DFT results

unsupported (101) nanosheet comprising 5 cationic layers of t-Hf0.5Zr0.5O2 (P42/nmc), 3 NH3 adsorbed on each side of the slab per 45 Å² cell, Hf and Zr on alternating planes, indexed to a 3.6 × 3.6 × 5.2 Å bulk cell | one-shot HSE06 on r²SCAN+rVV10 orbitals and geometries (remark: not checked against measurements; it may have no barrier to the lower form; sensitive to the arrangement of H; only metastable; the k-mesh can miss a band edge) | E_vac − E_CBM at the surface with the higher vacuum level 0.76 eV